Simulation summary

compound  space group  case  theory  result
trigonal HfTi2SiC4  P3m1, No. 156  biaxially strained by +0.8% in the (0001) plane  r2SCAN meta-GGA  softest optical mode frequency at q = 0 (negative if unstable) 80.81 cm-1
RuCoNiAl3  P4mm  -1% biaxial strain in the (110) plane  HSE03  cell volume per atom 11.9 Å³/atom